At the HSE06 with spin-orbit coupling level, PbAl2S4 (Cccm) shows a theoretical band gap of 2.89 eV. At the r²SCAN+rVV10 level, germanane (germanium monohydride) (P-3m1) shows a theoretical band gap of 1.30 eV.